Within r2SCAN meta-GGA, a Te substitutional on S (site 1 of 3) in enargite-type copper(I) tetrathiophosphate (on 1 of 16 sublattice sites) is found to have a lattice constant a of 7.271 Å, a lattice constant b of 6.373 Å, a lattice constant c of 6.084 Å, a mean distance from the doped site to its 4 nearest neighbours of 2.493 Å and a change in volume per atom of 2.790 %. Within DFT (PBEsol), Ag₂Zn₂Sn [P4/mbm, #127] is found to have a lattice constant a of 7.798 Å, a lattice constant c of 2.907 Å, a density of 8.739 g/cm³, a mean distance to the nearest neighbour of 2.698 Å and a shortest distance between two atoms of 2.603 Å. Within r2SCAN meta-GGA, Ti₃IrPdIn₃ [P-6, #174] is found to have a lattice constant a of 7.358 Å and a lattice constant c of 3.057 Å. A S substitutional on Br (2-fold site) in InCdBr₃ [Pnma, #62] (on 1 of 24 sublattice sites) was studied in HSE06 hybrid DFT, where its lattice constant a equals 9.893 Å, its lattice constant b equals 4.129 Å, its lattice constant c equals 15.72 Å, its mean distance from the doped site to its 2 nearest neighbours equals 2.544 Å and its change in volume per atom equals -0.629 %. A F substitutional on N in Hf₃Zr₆N [Cmc2₁, #36] (on 1 of 4 sublattice sites) was studied in r2SCAN meta-GGA, where its lattice constant a equals 9.731 Å, its lattice constant b equals 16.94 Å, its lattice constant c equals 5.151 Å, its mean distance from the doped site to its 6 nearest neighbours equals 2.354 Å and its change in volume per atom equals 0.237 %. Within r2SCAN meta-GGA, ordered Ga₀.₇₅Al₀.₂₅Sb [Pm, #6] is found to have a lattice constant a of 7.140 Å, a lattice constant b of 4.334 Å and a lattice constant c of 7.494 Å. A Mo substitutional on vanadium in ZrVRh₆ [P4/mmm, #123] (on 1 of 4 sublattice sites) was studied in r2SCAN meta-GGA, where its lattice constant a equals 3.855 Å, its lattice constant c equals 7.740 Å, its mean distance from the doped site to its 12 nearest neighbours equals 2.688 Å and its change in volume per atom equals 0.517 %. Within r2SCAN meta-GGA, a Sn substitutional on As (site 2 of 2) in ordered InAs₀.₇₅Sb₀.₂₅ [P-4m2, #115] (on 1 of 12 sublattice sites) is found to have a lattice constant a of 4.438 Å, a lattice constant c of 12.45 Å, a mean distance from the doped site to its 4 nearest neighbours of 2.780 Å and a change in volume per atom of 1.399 %. Sc₇Ge₂Te₂ [Imm2, #44] was studied in r2SCAN meta-GGA, where its lattice constant a equals 4.004 Å, its lattice constant b equals 13.87 Å, its lattice constant c equals 8.870 Å, its density equals 4.821 g/cm³, its mean distance to the nearest neighbour equals 2.798 Å and its shortest distance between two atoms equals 2.720 Å. V2SnPt2Se10 [Cm] was studied in r²SCAN+D3(BJ), where its lattice constant a equals 22.28 Å, its lattice constant b equals 3.669 Å, its lattice constant c equals 8.410 Å, its density equals 7.087 g/cm³, its mean distance to the nearest neighbour equals 2.504 Å and its β of the conventional cell equals 107.3 °. A Bi substitutional on Sn in ScAgSnS₄ [Imma, #74] (on 1 of 4 sublattice sites) was studied in r2SCAN meta-GGA, where its lattice constant a equals 7.570 Å, its lattice constant b equals 7.694 Å, its lattice constant c equals 10.88 Å, its mean distance from the doped site to its 6 nearest neighbours equals 2.772 Å and its change in volume per atom equals 1.595 %. BeZnTe₂ [Cm, #8] was studied in HSE06 hybrid DFT, where its lattice constant a equals 13.77 Å, its lattice constant b equals 4.150 Å, its lattice constant c equals 7.241 Å, its density equals 5.370 g/cm³, its mean distance to the nearest neighbour equals 2.495 Å and its β of the conventional cell equals 99.67 °.